Calculations on an excess Rh atom in non-crystalline LaAlO3 (averaged over cells with only the lowest-energy site of each counted) with r2SCAN (remark: not checked against measurements; a learned potential made the glass) yield a transition level above valence band (+3/+2) of 0.91 eV, a transition level above valence band (+2/+1) of 1.52 eV and a transition level above valence band (+1/-1) of 2.66 eV.

Calculations on Cd on the Ga site next to interstitial F (Cd(Ga)–F(i)) in alpha-gallium nitride (most favourable atomic arrangement for each defect charge) with HSE06 (remark: the pair may not be bound; not checked against measurements) yield a transition level above valence band (-1/-2) of 1.24 eV, a pressure coefficient of the transition level's height above the valence band (-1/-2) of 4 meV/GPa and a pressure coefficient of the transition level's depth below the conduction band (-1/-2) of 34 meV/GPa.

With r2SCAN, we obtain for Mg on the Al site next to S on the N site (MgAl–SN) in w-aluminum nitride (most favourable atomic arrangement for each defect charge) (remark: one charge would lose its carrier to a band; not checked against measurements) a transition level above valence band (+1/0) of -0.10 eV, a pressure coefficient of the transition level's height above the valence band (+1/0) of -2 meV/GPa and a pressure coefficient of the transition level's depth below the conduction band (+1/0) of 44 meV/GPa.

Calculations on Ba on the Al site (BaAl) in ordered In0.5Al0.5P (space group P-4m2) with HSE06 (remark: not checked against measurements) yield a transition level above valence band (0/-1) of 0.67 eV and a transition level below conduction band (0/-1) of 1.59 eV.

With r2SCAN+rVV10, we obtain for intralayer interstitial Nb in free-standing monolayer MoS2 (2H phase) (remark: the same atoms are lower as another defect; such values missed their lab check) a transition level above valence band (0/-1) of 1.18 eV, a transition level below conduction band (0/-1) of 0.59 eV and a transition level relative to the vacuum level (0/-1) of -4.98 eV.

With r2SCAN, we obtain for Ge on Al's site next to Zn on Al's site in alpha-Al2O3 (space group R-3c) (in its lowest form at each charge) (remark: the pair may not be bound; its two charges lie on unlike sites or axes; not checked against measurements) a transition level above valence band (0/-2) of 5.33 eV, a pressure coefficient of the transition level's height above the valence band (0/-2) of 38 meV/GPa and a pressure coefficient of the transition level's depth below the conduction band (0/-2) of 12 meV/GPa.

With HSE06, we obtain for interstitial Fe (Fe(i)) in zinc telluride (space group F-43m) (remark: a lower state may be missing; spin-orbit coupling matters here, and is left out; less sure for a partly filled d or f shell; a charge may not be stable; this method missed its lab check) a transition level above valence band (+2/+1) of 0.29 eV and a transition level below conduction band (+2/+1) of 2.04 eV.

With r2SCAN, we obtain for a vacancy on the Hf sublattice next to interstitial H (V(Hf)–H(i)) in monoclinic hafnia (space group P21/c) (net magnetization 1 μB (q = 0), 0 μB (q = -1)) (remark: this method missed its lab check) a transition level above valence band (0/-1) of 0.96 eV and a transition level below conduction band (0/-1) of 3.62 eV.

Calculations on Pb on the Al site (PbAl) in ordered Sc0.125Al0.875N (space group Cm) (chemically ordered alloy, 2a site, 4 N neighbors, mean bond length 1.91 Å) with G₀W₀@r2SCAN + r2SCAN relaxation energies (remark: spin-orbit coupling matters here, and is left out; a charge may not be stable; the host's gap may be too narrow; not converged with the cell's size; not checked against measurements) yield a transition level above valence band (-1/-2) of 5.56 eV.

Calculations on a bismuth substitutional on aluminum in Al7BN8 (space group Cm, monoclinic) (an ordered alloy, on the 4b site with 4 N neighbours at a mean 1.88 Å) with G₀W₀@r2SCAN + r2SCAN relaxation energies (remark: spin-orbit coupling matters here, and is left out; a charge may not be stable; the host's gap may be too narrow; not converged with the cell's size; not checked against measurements) yield a transition level above valence band (0/-1) of 4.83 eV.

With HSE06, we obtain for La on the Zr site (LaZr) in ordered Hf0.5Zr0.5O2 (space group Pc) (net magnetization 2 μB (q = +1), 1 μB (q = 0)) (remark: the same atoms are lower as another defect; the host itself traps this carrier about as well) a transition level above valence band (+1/0) of 0.54 eV and a transition level below conduction band (+1/0) of 5.08 eV.

With r2SCAN, we obtain for Mg on the Ga site next to O on the P site (MgGa–OP) in 3C-gallium phosphide (most favourable atomic arrangement for each defect charge) (remark: not checked against measurements) a transition level above valence band (-1/-2) of 1.55 eV, a pressure coefficient of the transition level's height above the valence band (-1/-2) of -8 meV/GPa and a pressure coefficient of the transition level's depth below the conduction band (-1/-2) of -11 meV/GPa.

With HSE06, we obtain for Se on the O site (SeO) in β-gallium(III) oxide (at the O site with 3 Ga neighbors (average distance 1.91 Å), spin moment 1 μB in the +3 charge state and 0 μB in the +2 charge state) (remark: one charge is never the lowest (negative U)) a transition level above valence band (+3/+2) of 0.78 eV and a transition level below conduction band (+3/+2) of 3.43 eV.

Calculations on an excess W atom in non-crystalline Ta3N5 (averaged over cells with only the lowest-energy site of each counted) with HSE06 on r2SCAN geometries (remark: not checked against measurements; a learned potential made the glass; charge or spin leaves the guest in some cells; an electronic state is unsure) yield a transition level above valence band (+4/+2) of 1.70 eV.

With r2SCAN+rVV10 + spin-orbit coupling, we obtain for the adsorbed Ni atom on suspended monolayer GeSe with the puckered, black-phosphorus-like structure (remark: an unsure charge correction; such values missed their lab check) a transition level above valence band (-1/-2) of 1.41 eV, a transition level below conduction band (-1/-2) of 0.16 eV and a transition level relative to the vacuum level (-1/-2) of -3.56 eV.

Calculations on NH2 substituting for Te in freestanding monolayer 2H-MoTe2 with rev-vdW-DF2 (remark: the same atoms are lower as another defect; such values missed their lab check) yield a transition level above valence band (0/-1) of 1.28 eV, a transition level below conduction band (0/-1) of -0.18 eV, a transition level relative to the vacuum level (0/-1) of -3.80 eV, a transition level above valence band (-1/-2) of 1.82 eV, a transition level below conduction band (-1/-2) of -0.71 eV and a transition level relative to the vacuum level (-1/-2) of -3.26 eV.

Calculations on interstitial C (C(i)) in ordered AlSb0.125As0.875 (space group F-43m) (chemically ordered alloy) with HSE06 (remark: a charge may not be stable; a lower state may be missing; this method missed its lab check) yield a transition level above valence band (-1/-2) of 1.59 eV and a transition level below conduction band (-1/-2) of 0.08 eV.

With DD-PBE0 on r2SCAN geometries, we obtain for interstitial Ti in a-SiCN:H with 39 at.% H (averaged over cells with only the lowest-energy site of each counted) (remark: not checked against measurements; the glass is a bond-switching model) a transition level above valence band (+1/0) of 3.33 eV.

With HSE06, we obtain for a Si-on-C antisite next to interstitial O (Si(C)–O(i)) in 4H-silicon carbide (most favourable atomic arrangement for each defect charge) (remark: its two charges lie on unlike sites or axes; not checked against measurements) a transition level above valence band (0/-2) of 2.79 eV, a pressure coefficient of the transition level's height above the valence band (0/-2) of 5 meV/GPa and a pressure coefficient of the transition level's depth below the conduction band (0/-2) of -3 meV/GPa.

Calculations on a N substitutional next to a Sn substitutional (NC–SnC) in cubic diamond (carbon) (most favourable atomic arrangement for each defect charge) with HSE06 yield a transition level above valence band (+1/0) of 3.56 eV, a pressure coefficient of the transition level's height above the valence band (+1/0) of 11 meV/GPa and a pressure coefficient of the transition level's depth below the conduction band (+1/0) of -5 meV/GPa.

Calculations on Al on the Si site next to F on the O site (AlSi–FO) in hafnium silicate (space group I41/amd) (most favourable atomic arrangement for each defect charge) with DD-r2SCAN (remark: not checked against measurements) yield a transition level above valence band (+1/0) of 0.98 eV, a pressure coefficient of the transition level's height above the valence band (+1/0) of -6 meV/GPa and a pressure coefficient of the transition level's depth below the conduction band (+1/0) of 30 meV/GPa.

Calculations on Be on the Bi site (BeBi) in Aurivillius-phase strontium bismuth tantalate (space group Cmc21) with HSE06 (remark: the host's gap is unsure; not checked against measurements) yield a transition level above valence band (+3/-1) of 1.20 eV and a transition level below conduction band (+3/-1) of 2.56 eV.

Calculations on interstitial W (W(i)) in cristobalite-like germanium diselenide (space group I-42d) with HSE06 (remark: a lower state may be missing; spin-orbit coupling matters here, and is left out; less sure for a partly filled d or f shell; a charge may not be stable; the host's gap may be too narrow; this method missed its lab check) yield a transition level above valence band (-3/-4) of 2.23 eV and a transition level below conduction band (-3/-4) of 0.21 eV.

With DD-RSH-CAM, we obtain for Pd on Mg's site in MgZnO2 (space group Pmc21) (an ordered alloy) (remark: less sure for a partly filled d or f shell; a charge may not be stable; the host's gap may be too wide) a transition level above valence band (+3/+2) of 1.01 eV, a transition level below conduction band (+3/+2) of 4.73 eV, a transition level above valence band (+2/+1) of 1.07 eV and a transition level below conduction band (+2/+1) of 4.66 eV.

With DD-RSH-CAM, we obtain for Re on the Ga site (ReGa) in CuAu-I Ga0.5Al0.5As (chemically ordered alloy) (remark: spin-orbit coupling matters here, and is left out; less sure for a partly filled d or f shell) a transition level above valence band (+1/0) of 0.59 eV, a transition level below conduction band (+1/0) of 1.43 eV, a transition level above valence band (0/-1) of 1.80 eV and a transition level below conduction band (0/-1) of 0.21 eV.

Calculations on a Sn substitutional next to interstitial N (Sn(Si)–N(i)) in diamond cubic silicon (total spin moment of 1 μB in the 0 charge state and 0 μB in the -1 charge state, with a metastable structure in the 0 charge state) with DD-r2SCAN yield a transition level above valence band (0/-1) of 1.03 eV and a transition level below conduction band (0/-1) of 0.12 eV.

Calculations on Pt on the B site (PtB) in cubic boron phosphide with r2SCAN with HSE06 band edges (remark: spin-orbit coupling matters here, and is left out; less sure for a partly filled d or f shell; a charge may not be stable) yield a transition level above valence band (+2/+1) of 0.16 eV and a transition level below conduction band (+2/+1) of 1.80 eV.

Calculations on Zr on the La site (ZrLa) in rhombohedral LAO with HSE06 (remark: less sure for a partly filled d or f shell; r2SCAN misplaces the host's 4f levels; the host's gap may be too narrow; this method missed its lab check) yield a transition level above valence band (+1/0) of 4.48 eV and a transition level below conduction band (+1/0) of 1.00 eV.

Calculations on Ti on the Si site (TiSi) in sinoite (disilicon dinitride oxide) (total spin moment of 2 μB in the -2 charge state and 1 μB in the -3 charge state, with a metastable structure in the -2 charge state) with HSE06 (remark: one charge is never the lowest (negative U)) yield a transition level above valence band (-2/-3) of 3.89 eV and a transition level below conduction band (-2/-3) of 2.70 eV.

With r2SCAN with HSE06 band edges, we obtain for interstitial Ni (Ni(i)) in rutile magnesium fluoride (remark: a lower state may be missing; less sure for a partly filled d or f shell; a charge may not be stable; the host's gap may be too narrow) a transition level above valence band (-1/-2) of 9.30 eV and a transition level below conduction band (-1/-2) of 0.17 eV.

With HSE06, we obtain for Rh on Al's site in YAG (Y3Al5O12) (space group Ia-3d) (on the 16a site with 6 O neighbours at a mean 1.92 Å) (remark: less sure for a partly filled d or f shell; the host's gap may be too narrow) a transition level above valence band (-1/-2) of 5.50 eV and a transition level below conduction band (-1/-2) of 0.78 eV.

With r2SCAN+rVV10 with HSE06 band edges, we obtain for interstitial Cl (Cl(i)) in orthorhombic antimony triselenide (remark: a lower state may be missing; the guest may have taken a host atom's site) a transition level above valence band (+3/+1) of 0.37 eV, a transition level below conduction band (+3/+1) of 1.04 eV, a transition level above valence band (+1/-1) of 0.66 eV and a transition level below conduction band (+1/-1) of 0.75 eV.